Simulation summary

Within DFT-HSE06, the (101̄1) facet of strontium zinc niobate (Sr₃ZnNb₂O₉) [P3̄m1] (terminated by half a layer of ZnO₂ over SrO, from the bulk band edges) is found to have an electron affinity of 2.28 eV.
Within DFT-r2SCAN, the (10-12) surface of SrZn2P2 [P-3m1] (ending in P over Zn, from the bulk band edges) is found to have an electron affinity of 3.21 eV.
Within DFT-HSE06, the CuBSeS (011) surface [I2₁2₁2₁] (terminated by S over B, from the bulk band edges) is found to have an electron affinity of 3.47 eV.
the SrCaYBiO₆ (001) surface [P1̄] (terminated by SrCaO₂ over O, from the bulk band edges) was studied in DFT-HSE06, where its electron affinity equals 1.96 eV.